| Crystal | Symmetry | System | Theory | Average outward movement of the atoms coordinating the defect site [Å] | Maximum atomic displacement in the host lattice [Å] |
|---|---|---|---|---|---|
| CoPt6Ni5 | P4/mmm | neutral Ni vacancy (site 3 of 3), 48-atom cell | r²SCAN | -0.028 | 0.040 |
| Sr3Rh2Zn | R-3c | neutral Zn vacancy, 24-atom cell | r²SCAN | -0.035 | 0.069 |
| orthorhombic Mg₅Pt₆Al | #71 | neutral Mg monovacancy (site 1 of 3), supercell of 24 atoms | r²SCAN | -0.034 | 0.153 |
| monoclinic VSnS₄ | #14 | neutral S monovacancy (next to 1 S and 1 V), supercell of 24 atoms | PBEsol | -0.120 | 1.013 |
| tetragonal MnPd₉Ni₂ | #123 | neutral Mn-on-Ni antisite, supercell of 48 atoms | r²SCAN | 0.022 | 0.068 |
| tetragonal Nb₂Ru₃Al | #123 | neutral Nb-on-Ru antisite (8-fold site), supercell of 24 atoms | r²SCAN | -0.007 | 0.021 |
| Ba2MnReO6 | I4/mmm | neutral Ba vacancy, 30-atom cell | PBEsol | 0.054 | 0.116 |
| rhombohedral Mg₄Rh₂AuCu | #166 | neutral Rh monovacancy, supercell of 32 atoms | r²SCAN | -0.004 | 0.086 |
| rhombohedral BaAgZn₂ | #160 | neutral Zn-on-Ag antisite, supercell of 32 atoms | r²SCAN | -0.046 | 0.108 |
| triclinic Ca₂Mn₂O₂SSe | #1 | neutral Mn monovacancy (9-fold site), supercell of 32 atoms | HSE06 | 0.434 | 0.511 |
| trigonal TiIrSi | #157 | neutral Si monovacancy (next to 6 Ir and 3 Ti), supercell of 27 atoms | r²SCAN | -0.118 | 0.354 |
| monoclinic AuTeSe | #13 | neutral Au-on-Se antisite, supercell of 24 atoms | r²SCAN | 0.038 | 0.609 |
| tetragonal Mn₃Ge | #139 | neutral Ge monovacancy, supercell of 32 atoms | PBEsol | -0.057 | 0.096 |
| rhombohedral Zr₃N₂ | #167 | neutral Zr monovacancy, supercell of 30 atoms | r²SCAN | 0.156 | 0.240 |
| triclinic BaGa₂SiSe₆ | #1 | neutral Se monovacancy (site 4 of 6), supercell of 30 atoms | r²SCAN | -0.440 | 0.688 |
| Cd2Zn3Te5 | R3m | neutral Cd-on-Te antisite (site 3 of 5), 40-atom cell | r²SCAN | -0.004 | 0.203 |